Computed values

PaOs$_3$B [P$\bar{6}$m2], (10$\bar{1}$0) slab by r2SCAN → surface energy 2.15 J m⁻²
ThTe$_2$I$_2$ [P$\bar{1}$], (001) slab by r2SCAN+rVV10 → surface energy 0.11 J m⁻²
Sr$_3$MgAs$_6$O$_{18}$I$_2$ [P3], (0001) slab by r2SCAN+rVV10 → surface energy 0.08 J m⁻²
RbLi(NO3)2 [I-42d], (100) surface by r2SCAN (remark: perhaps lowered by a distortion) → surface energy 0.19 J m⁻²